DFT results

| Crystal | Space group | Method | Volume [Å³ per atom] |
|---|---|---|---|
| YPd5Al2 | I4/mmm | r²SCAN+rVV10 | 16 |